ωB97X-D3(BJ) run on gas-phase protolysis RhCp(CO)2 + CH3OH → Rh(CH3O)(CO)2 + CpH finished: r_Rh–O (new bond in product 1) = 1.88 angstrom, Mayer's bond order for the new rhodium-oxygen bond in the first-listed product = 0.69, q_Rh (Hirshfeld, product 1) = 0.31 e, distance between the newly bonded H and C atoms in the second product = 1.11 angstrom, Mayer bond order of the new H-C bond in the second product = 0.92
DFT-PBEsol run on HfO2:(La,Ta) in the polar Pca2₁ phase, on 3.12% and 3.12% of cation sites respectively, stress-free, single Hf30LaTaO64 special quasirandom structure, collective polarization reversal through the Pbcm intermediate with oxygen crossing the cation planes (remark: the same calculation in r2SCAN+rVV10 missed its lab check; real films switch at far lower fields) finished: forward intrinsic coercive field (maximum-slope estimate from the switching path) = 18.6 MV/cm, backward intrinsic coercive field (maximum-slope estimate from the switching path) = 19.8 MV/cm
r2SCAN + T-matrix and Boltzmann transport run on InP, niobium-on-indium substitution, neutral defect with 2 unpaired electrons, concentration 1 × 10²⁰ cm⁻³ (remark: this method missed its lab check; leaves out scattering by the defect's spin or reorientation) finished: phonon thermal conductivity at 300 K with mean free paths limited to 20 nm by boundary scattering = 4.29 W/mK, phonon thermal conductivity at 300 K with mean free paths limited to 100 nm by boundary scattering = 10.5 W/mK, phonon thermal conductivity at 300 K with mean free paths limited to 1000 nm by boundary scattering = 23.6 W/mK
optB88-vdW//r2SCAN+rVV10 run on TiN (100), bare, reaction SiH3(nBu) → SiH2(nBu)* + H* (SiH3(nBu) = butylsilane), cell footprint 1.16 nm² (remark: not checked against measurements) finished: reaction energy from the separated reactants to the adsorbed products = -0.51 eV